Relaxed structures from a DFT study of Co on Ge's site at the perfect screw dislocation in Ge (Fd-3m)

They can include metastable forms and reference structures, such as a clean host or a free molecule. Learned potentials proposed many of the starting structures, and made any amorphous part.

The defect in the dipole's cell (CoGe575, charge -1, net moment 2 μB), relaxed in r2SCAN:
576
Lattice="21.2816 -19.7002 2.0054 20.7081 19.7002 -2.014 0 0 16.0607" pbc="T T T"
Ge 30.174 10.249 -0.998
Ge 27.839 9.477 -0.766
Ge 13.867 6.908 -0.664
Ge 13.868 9.368 -0.728
Ge 25.523 6.193 -0.558
Ge 16.187 10.208 -0.584
Ge 23.175 10.285 -0.562
Ge 25.486 13.589 -0.601
Ge 18.555 6.138 -0.489
Ge 20.869 6.982 -0.477
Ge 20.856 9.443 -0.52
Ge 16.18 12.669 -0.544
Ge 23.164 12.747 -0.509
Ge 18.495 13.508 -0.467
Ge 18.589 3.68 -0.345
Ge 18.465 15.967 -0.323
Ge 20.773 16.822 -0.305
Ge 14.191 -0.474 0.046
Ge 16.45 0.379 -0.037
Ge 40.793 0.398 0.018
Ge 20.711 19.278 -0.045
Ge 5.835 0.471 0.087
Ge 30.075 0.526 0.307
Ge 25.73 -3.665 0.374
Ge 14.118 -2.939 0.371
Ge 5.714 2.92 0.373
Ge 36.066 3.615 0.411
Ge 28.034 -2.821 0.512
Ge 33.753 2.743 0.539
Ge 8.047 3.672 0.626
Ge 11.827 -6.297 0.748
Ge 11.838 -3.876 0.668
Ge 8.046 6.152 0.727
Ge 30.45 -6.988 0.858
Ge 31.353 6.963 0.887
Ge 10.36 9.425 0.999
Ge 31.36 9.426 0.957
Ge 9.473 -6.989 1.088
Ge 10.36 6.958 1.084
Ge 32.771 -6.204 1.198
Ge 29.002 6.263 1.222
Ge 12.695 10.203 1.234
Ge 28.995 3.84 1.305
Ge 26.678 10.288 1.292
Ge 7.061 -2.776 1.442
Ge 12.754 2.8 1.4
Ge 15.05 6.11 1.394
Ge 17.36 9.404 1.442
Ge 24.35 9.47 1.427
Ge 26.674 12.757 1.353
Ge 15.003 13.489 1.45
Ge 32.583 -3.764 1.454
Ge 15.072 3.647 1.546
Ge 22.043 6.167 1.538
Ge 17.371 6.944 1.491
Ge 24.359 7.011 1.461
Ge 19.678 10.245 1.487
Ge 19.664 12.704 1.534
Ge 21.979 13.546 1.524
Ge 4.745 -3.643 1.569
Ge 26.711 2.915 1.588
Ge 34.973 -2.97 1.652
Ge 10.754 -0.567 1.672
Ge 19.764 2.857 1.699
Ge 22.071 3.707 1.676
Ge 21.942 16.004 1.671
Ge 34.934 -0.517 1.934
Ge 26.648 0.454 1.914
Ge 17.544 -0.454 2.033
Ge 24.389 -0.4 1.988
Ge 2.287 0.439 1.993
Ge 12.971 0.371 1.961
Ge 19.846 0.402 1.979
Ge 37.263 0.354 2.012
Ge 6.972 -0.341 2.117
Ge 20.032 -16.845 2.283
Ge 22.339 -15.987 2.301
Ge 22.25 -3.698 2.296
Ge 17.6 -2.911 2.273
Ge 24.561 -2.847 2.335
Ge 22.321 -13.526 2.434
Ge 19.959 -7.001 2.433
Ge 22.274 -6.156 2.44
Ge 15.291 -3.756 2.38
Ge 37.24 2.808 2.37
Ge 4.545 3.745 2.386
Ge 17.654 -12.769 2.479
Ge 24.637 -12.682 2.507
Ge 17.649 -10.307 2.528
Ge 24.641 -10.218 2.537
Ge 19.967 -9.462 2.481
Ge 15.303 -6.214 2.521
Ge 29.435 -3.573 2.522
Ge 15.334 -13.614 2.575
Ge 26.971 -6.905 2.598
Ge 10.625 -2.893 2.614
Ge 12.986 -9.5 2.739
Ge 26.959 -9.367 2.672
Ge 12.99 -7.049 2.742
Ge 32.548 3.63 2.676
Ge 29.299 -6.058 2.776
Ge 9.2 3.008 2.759
Ge 32.548 6.101 2.814
Ge 30.165 0.543 2.961
Ge 9.102 0.597 3.046
Ge 30.176 10.262 3.022
Ge 33.968 -7.044 3.229
Ge 8.299 -6.131 3.167
Ge 30.206 2.969 3.221
Ge 11.549 6.118 3.163
Ge 8.314 -3.656 3.285
Ge 11.552 3.646 3.31
Ge 27.85 7.012 3.292
Ge 13.862 9.404 3.292
Ge 27.846 9.474 3.277
Co 31.56 -2.857 3.359
Ge 13.873 6.937 3.359
Ge 16.188 10.219 3.433
Ge 25.481 13.577 3.401
Ge 18.547 6.131 3.523
Ge 25.526 6.197 3.465
Ge 20.864 6.976 3.534
Ge 20.853 9.436 3.492
Ge 23.171 10.277 3.45
Ge 16.175 12.678 3.468
Ge 23.162 12.738 3.502
Ge 36.258 -3.751 3.611
Ge 3.539 -2.838 3.638
Ge 16.265 2.819 3.613
Ge 25.548 3.739 3.591
Ge 18.491 13.517 3.551
Ge 38.572 -2.913 3.703
Ge 23.242 2.89 3.706
Ge 18.578 3.671 3.666
Ge 18.458 15.978 3.694
Ge 20.766 16.826 3.716
Ge 28 -0.347 3.852
Ge 38.524 -0.454 3.954
Ge 3.376 -0.393 3.99
Ge 21.014 -0.422 4.016
Ge 16.311 0.371 3.984
Ge 23.299 0.435 3.984
Ge 40.827 0.4 4
Ge 20.689 19.28 3.997
Ge 13.991 -0.489 4.096
Ge 33.889 0.331 4.065
Ge 5.635 0.46 4.068
Ge 23.521 -16.806 4.279
Ge 18.849 -16.037 4.327
Ge 18.772 -3.732 4.297
Ge 21.08 -2.878 4.27
Ge 18.794 -6.19 4.434
Ge 25.815 -3.638 4.388
Ge 14.114 -2.939 4.385
Ge 31.718 -0.733 4.43
Ge 5.713 2.925 4.389
Ge 36.051 3.629 4.441
Ge 18.829 -13.574 4.465
Ge 25.813 -13.495 4.516
Ge 21.147 -12.723 4.452
Ge 21.145 -10.261 4.49
Ge 23.465 -9.415 4.529
Ge 16.479 -7.031 4.516
Ge 23.465 -6.951 4.471
Ge 28.174 -2.792 4.454
Ge 14.166 -12.792 4.631
Ge 16.481 -9.491 4.552
Ge 25.788 -6.104 4.562
Ge 11.78 -3.689 4.644
Ge 33.73 2.775 4.595
Ge 28.134 -12.672 4.687
Ge 14.166 -10.335 4.696
Ge 28.142 -10.21 4.696
Ge 11.782 -6.169 4.75
Ge 7.992 3.866 4.68
Ge 30.484 -6.93 4.848
Ge 8.004 6.288 4.755
Ge 30.468 -9.403 4.943
Ge 31.36 6.945 4.89
Ge 31.358 9.413 4.966
Ge 10.365 9.451 5.006
Ge 9.467 -6.97 5.113
Ge 10.357 6.985 5.087
Ge 32.822 -6.166 5.185
Ge 32.84 -3.7 5.166
Ge 29.047 6.138 5.248
Ge 12.688 10.249 5.259
Ge 26.66 10.312 5.304
Ge 7.071 -2.816 5.423
Ge 12.764 2.761 5.447
Ge 29.055 3.657 5.351
Ge 15.05 6.092 5.405
Ge 24.343 9.47 5.443
Ge 26.656 12.769 5.371
Ge 17.37 6.938 5.506
Ge 24.35 7.01 5.476
Ge 17.361 9.401 5.455
Ge 19.68 10.243 5.5
Ge 19.67 12.704 5.545
Ge 15.012 13.494 5.474
Ge 21.987 13.549 5.536
Ge 4.752 -3.662 5.569
Ge 35.129 -2.931 5.647
Ge 26.72 2.911 5.601
Ge 15.081 3.624 5.565
Ge 22.035 6.17 5.551
Ge 9.07 0.553 5.687
Ge 19.756 2.858 5.709
Ge 22.063 3.711 5.686
Ge 21.954 16.01 5.682
Ge 26.855 0.461 5.881
Ge 17.54 -0.457 5.995
Ge 35.187 -0.468 5.951
Ge 6.855 -0.387 5.981
Ge 24.532 -0.391 5.995
Ge 19.823 0.402 5.963
Ge 37.44 0.385 6.026
Ge 12.854 0.326 6.125
Ge 2.283 0.436 6.061
Ge 20.043 -16.845 6.29
Ge 22.35 -15.994 6.309
Ge 22.277 -3.688 6.303
Ge 17.592 -2.912 6.277
Ge 24.602 -2.84 6.34
Ge 22.33 -13.533 6.445
Ge 15.286 -3.761 6.397
Ge 37.279 2.827 6.372
Ge 4.54 3.742 6.399
Ge 17.654 -12.761 6.498
Ge 24.645 -12.687 6.521
Ge 17.652 -10.299 6.545
Ge 19.972 -9.454 6.498
Ge 19.967 -6.994 6.451
Ge 15.302 -6.219 6.527
Ge 22.286 -6.148 6.455
Ge 15.335 -13.606 6.602
Ge 24.641 -10.227 6.551
Ge 26.969 -6.939 6.611
Ge 29.319 -3.638 6.642
Ge 9.201 2.878 6.625
Ge 12.98 -9.499 6.722
Ge 26.967 -9.406 6.681
Ge 12.98 -7.038 6.705
Ge 32.506 3.631 6.727
Ge 29.293 -6.111 6.795
Ge 10.625 -3.021 6.777
Ge 32.525 6.107 6.84
Ge 31.727 -0.586 7.018
Ge 30.173 10.249 7.031
Ge 10.724 -0.611 7.06
Ge 8.277 -6.128 7.192
Ge 31.679 -3.01 7.204
Ge 11.528 6.118 7.165
Ge 33.962 -6.982 7.26
Ge 8.273 -3.658 7.334
Ge 11.512 3.642 7.29
Ge 27.838 7.023 7.254
Ge 13.865 9.379 7.287
Ge 27.839 9.475 7.26
Ge 30.196 2.87 7.395
Ge 13.865 6.916 7.358
Ge 16.186 10.21 7.446
Ge 25.485 13.588 7.429
Ge 18.554 6.139 7.54
Ge 25.525 6.19 7.47
Ge 20.856 9.443 7.51
Ge 23.174 10.286 7.468
Ge 16.182 12.67 7.483
Ge 23.163 12.748 7.522
Ge 36.29 -3.751 7.637
Ge 3.56 -2.842 7.643
Ge 16.283 2.825 7.638
Ge 25.543 3.732 7.605
Ge 20.87 6.983 7.552
Ge 18.498 13.51 7.564
Ge 38.587 -2.906 7.741
Ge 23.234 2.889 7.709
Ge 18.589 3.681 7.684
Ge 18.477 15.968 7.713
Ge 20.78 16.822 7.731
Ge 33.863 0.327 7.918
Ge 23.291 0.431 7.945
Ge 38.529 -0.453 8.02
Ge 3.516 -0.393 8.012
Ge 20.988 -0.422 8.001
Ge 27.863 -0.386 8.027
Ge 16.45 0.378 7.991
Ge 40.81 0.406 8.044
Ge 20.714 19.278 7.986
Ge 14.191 -0.475 8.075
Ge 5.835 0.471 8.117
Ge 23.514 -16.805 8.304
Ge 18.873 -16.017 8.335
Ge 18.768 -3.726 8.303
Ge 21.079 -2.877 8.271
Ge 18.786 -6.186 8.447
Ge 25.771 -3.659 8.42
Ge 14.116 -2.939 8.399
Ge 30.072 0.556 8.371
Ge 5.714 2.92 8.403
Ge 36.074 3.629 8.442
Ge 18.844 -13.561 8.476
Ge 25.812 -13.499 8.541
Ge 21.157 -12.717 8.461
Ge 21.149 -10.259 8.503
Ge 23.466 -9.416 8.542
Ge 16.47 -7.03 8.531
Ge 23.462 -6.957 8.488
Ge 16.475 -9.491 8.568
Ge 25.782 -6.121 8.575
Ge 28.093 -2.817 8.55
Ge 33.763 2.76 8.574
Ge 14.148 -12.779 8.651
Ge 14.148 -10.309 8.708
Ge 28.131 -10.206 8.744
Ge 11.837 -3.876 8.696
Ge 8.047 3.672 8.655
Ge 28.125 -12.66 8.755
Ge 11.826 -6.297 8.777
Ge 8.047 6.151 8.756
Ge 30.468 -6.959 8.88
Ge 31.351 6.968 8.916
Ge 30.467 -9.427 8.967
Ge 10.359 9.424 9.028
Ge 31.36 9.43 8.987
Ge 9.473 -6.989 9.117
Ge 10.361 6.956 9.112
Ge 32.784 -6.16 9.247
Ge 28.988 3.859 9.336
Ge 28.997 6.278 9.254
Ge 12.697 10.193 9.258
Ge 26.678 10.287 9.32
Ge 32.779 -3.685 9.358
Ge 12.752 2.8 9.428
Ge 15.049 6.11 9.417
Ge 26.674 12.756 9.382
Ge 7.058 -2.777 9.474
Ge 17.37 6.944 9.52
Ge 24.36 7.01 9.488
Ge 17.358 9.404 9.472
Ge 24.35 9.47 9.456
Ge 19.676 10.244 9.518
Ge 15.009 13.483 9.482
Ge 4.742 -3.643 9.601
Ge 35.107 -2.938 9.645
Ge 26.709 2.918 9.62
Ge 15.071 3.647 9.572
Ge 22.043 6.166 9.567
Ge 19.663 12.704 9.567
Ge 21.977 13.546 9.556
Ge 10.753 -0.568 9.702
Ge 19.764 2.856 9.727
Ge 22.071 3.706 9.703
Ge 21.938 16.003 9.711
Ge 34.991 -0.487 9.941
Ge 26.635 0.453 9.938
Ge 24.378 -0.398 10.018
Ge 2.288 0.438 10.025
Ge 12.971 0.371 9.989
Ge 19.846 0.401 10.004
Ge 37.306 0.373 10.037
Ge 17.544 -0.454 10.06
Ge 6.969 -0.342 10.148
Ge 20.039 -16.839 10.311
Ge 22.345 -15.984 10.33
Ge 22.243 -3.698 10.319
Ge 17.6 -2.911 10.297
Ge 15.291 -3.756 10.407
Ge 24.549 -2.845 10.356
Ge 37.256 2.823 10.397
Ge 4.543 3.74 10.417
Ge 22.323 -13.525 10.463
Ge 17.659 -12.763 10.509
Ge 24.637 -12.684 10.537
Ge 19.969 -9.46 10.51
Ge 19.96 -7 10.462
Ge 15.303 -6.213 10.55
Ge 22.274 -6.156 10.468
Ge 15.339 -13.605 10.606
Ge 17.651 -10.303 10.558
Ge 24.638 -10.222 10.567
Ge 26.96 -6.918 10.635
Ge 10.625 -2.894 10.643
Ge 26.954 -9.377 10.705
Ge 29.314 -3.647 10.698
Ge 32.548 3.64 10.707
Ge 12.986 -9.499 10.768
Ge 12.99 -7.048 10.771
Ge 29.298 -6.121 10.826
Ge 9.199 3.005 10.79
Ge 32.545 6.108 10.844
Ge 30.089 0.598 10.993
Ge 9.1 0.595 11.077
Ge 30.176 10.264 11.053
Ge 8.299 -6.132 11.197
Ge 11.548 6.113 11.192
Ge 33.98 -7.055 11.252
Ge 8.314 -3.656 11.315
Ge 30.195 3.008 11.262
Ge 11.552 3.643 11.339
Ge 27.845 7.019 11.325
Ge 13.863 9.391 11.319
Ge 27.844 9.479 11.309
Ge 31.621 -2.891 11.387
Ge 13.874 6.928 11.386
Ge 25.482 13.575 11.431
Ge 25.523 6.2 11.495
Ge 20.853 9.435 11.522
Ge 16.186 10.215 11.465
Ge 23.172 10.276 11.48
Ge 16.173 12.675 11.505
Ge 23.163 12.736 11.533
Ge 36.274 -3.76 11.647
Ge 16.264 2.819 11.642
Ge 25.542 3.742 11.621
Ge 18.546 6.13 11.552
Ge 20.864 6.975 11.563
Ge 18.488 13.515 11.584
Ge 38.581 -2.914 11.743
Ge 3.536 -2.84 11.674
Ge 23.238 2.892 11.736
Ge 18.578 3.669 11.695
Ge 18.441 15.975 11.743
Ge 20.754 16.823 11.757
Ge 27.958 -0.342 11.899
Ge 38.533 -0.456 11.987
Ge 3.373 -0.395 12.024
Ge 21.006 -0.421 12.045
Ge 16.311 0.372 12.013
Ge 23.289 0.438 12.014
Ge 40.833 0.4 12.034
Ge 20.683 19.278 12.035
Ge 13.992 -0.489 12.125
Ge 33.959 0.365 12.07
Ge 5.633 0.457 12.101
Ge 23.52 -16.809 12.31
Ge 18.765 -3.732 12.323
Ge 21.069 -2.877 12.293
Ge 18.861 -16.028 12.356
Ge 25.741 -3.641 12.431
Ge 14.116 -2.938 12.413
Ge 31.743 -0.577 12.358
Ge 5.709 2.92 12.421
Ge 18.834 -13.568 12.495
Ge 25.808 -13.503 12.547
Ge 21.15 -12.721 12.481
Ge 21.143 -10.26 12.52
Ge 16.477 -7.03 12.545
Ge 23.455 -6.955 12.502
Ge 18.792 -6.19 12.463
Ge 28.056 -2.781 12.543
Ge 36.065 3.641 12.47
Ge 16.481 -9.49 12.582
Ge 23.461 -9.417 12.559
Ge 25.774 -6.109 12.596
Ge 33.746 2.795 12.619
Ge 14.166 -12.788 12.662
Ge 28.128 -12.687 12.718
Ge 14.166 -10.333 12.726
Ge 28.129 -10.229 12.73
Ge 11.782 -3.689 12.673
Ge 7.989 3.858 12.712
Ge 11.783 -6.168 12.78
Ge 7.999 6.277 12.787
Ge 30.461 -6.984 12.907
Ge 31.357 6.948 12.922
Ge 30.457 -9.445 12.983
Ge 10.361 9.426 13.045
Ge 31.357 9.415 12.997
Ge 9.467 -6.969 13.144
Ge 10.354 6.966 13.121
Ge 32.818 -6.301 13.242
Ge 32.812 -3.883 13.34
Ge 29.041 6.149 13.284
Ge 12.692 10.2 13.3
Ge 26.66 10.313 13.337
Ge 29.046 3.671 13.392
Ge 15.05 6.091 13.437
Ge 26.657 12.769 13.403
Ge 7.073 -2.818 13.454
Ge 12.764 2.76 13.477
Ge 17.371 6.936 13.537
Ge 24.349 7.011 13.507
Ge 17.361 9.398 13.486
Ge 24.343 9.471 13.474
Ge 19.681 10.241 13.53
Ge 15 13.484 13.509
Ge 4.754 -3.664 13.601
Ge 26.711 2.921 13.635
Ge 15.081 3.623 13.595
Ge 22.034 6.171 13.582
Ge 19.67 12.702 13.577
Ge 21.987 13.548 13.566
Ge 35.09 -2.948 13.655
Ge 9.071 0.55 13.719
Ge 19.755 2.858 13.74
Ge 22.061 3.712 13.718
Ge 21.955 16.009 13.714
Ge 26.829 0.474 13.927
Ge 17.537 -0.456 14.027
Ge 35.171 -0.484 13.986
Ge 6.855 -0.389 14.013
Ge 24.511 -0.388 14.028
Ge 19.821 0.402 13.995
Ge 2.279 0.432 14.096
Ge 37.431 0.368 14.056
Ge 12.855 0.325 14.155
Ge 20.044 -16.846 14.322
Ge 22.35 -15.996 14.341
Ge 22.241 -3.689 14.336
Ge 17.591 -2.911 14.308
Ge 15.286 -3.761 14.428
Ge 24.547 -2.837 14.378
Ge 37.273 2.814 14.403
Ge 4.536 3.736 14.431
Ge 22.327 -13.536 14.476
Ge 17.658 -12.757 14.528
Ge 19.97 -9.455 14.529
Ge 19.961 -6.995 14.482
Ge 22.277 -6.149 14.486
Ge 15.339 -13.598 14.633
Ge 24.641 -12.693 14.552
Ge 17.652 -10.297 14.576
Ge 24.633 -10.234 14.581
Ge 26.95 -6.952 14.642
Ge 15.303 -6.219 14.558
Ge 26.957 -9.418 14.713
Ge 12.98 -7.038 14.736
Ge 29.26 -3.655 14.673
Ge 9.201 2.875 14.658
Ge 12.98 -9.498 14.753
Ge 29.271 -6.13 14.838
Ge 10.628 -3.022 14.808
Ge 32.507 3.629 14.754
Ge 32.524 6.105 14.868
Ge 31.716 -0.657 15
Ge 10.726 -0.612 15.091
Ge 8.278 -6.128 15.223
Ge 11.529 6.112 15.201
Ge 33.97 -7.049 15.309
Ge 31.611 -3.073 15.287
Ge 11.512 3.638 15.323
Ge 27.837 7.025 15.292
Ge 8.276 -3.658 15.365
Ge 30.199 2.855 15.417
Ge 25.539 3.736 15.641
Ge 36.207 -3.761 15.69
Ge 3.561 -2.842 15.674
Ge 16.283 2.826 15.671
Ge 23.231 2.891 15.742
Ge 38.531 -2.917 15.784
Ge 33.835 0.299 15.943
Ge 3.516 -0.393 16.044
Ge 20.984 -0.422 16.035
Ge 23.285 0.433 15.985
Ge 38.506 -0.462 16.061
Ge 27.85 -0.39 16.051
Ge 23.51 -16.809 16.337
Ge 18.762 -3.726 16.339
Ge 21.07 -2.876 16.312
Ge 18.868 -16.026 16.366
Ge 18.84 -13.568 16.507
Ge 21.153 -12.723 16.492
Ge 21.145 -10.264 16.534
Ge 23.452 -6.962 16.518
Ge 18.784 -6.187 16.479
Ge 25.806 -13.506 16.572
Ge 16.474 -9.491 16.6
Ge 23.461 -9.421 16.573
Ge 16.468 -7.031 16.563
Ge 25.77 -6.124 16.605
Ge 14.148 -12.78 16.681
Ge 14.147 -10.31 16.74
Ge 28.118 -12.67 16.786
Ge 28.122 -10.219 16.775
Ge 30.454 -9.448 16.999
